formula, method, remark, net charge of the adsorbed species by Bader analysis [e], adsorption-induced work function change at a coverage of one adsorbate per 1.07 nm² [eV], maximum harmonic vibrational wavenumber of the adsorbate [cm⁻¹]
surface-bound SiI2CH3 on (10-11)-oriented hexagonal MoSi2 with silicon termination, rev-vdW-DF2, the surface itself rearranges, -0.21, -0.53, 3031